Computed values

We ran r2SCAN+rVV10 on polar orthorhombic (Pca21) ZrO<sub>2</sub> (clamped to the polar phase's (111) plane at -2% biaxial strain, in its own lowest orientation) and found that its Zr effective coordination number is 6.8, its average bond distance of Zr to its bonded neighbors is 2.133 Å, its O effective coordination number is 3.4 and its average bond distance of O to its bonded neighbors is 2.131 Å.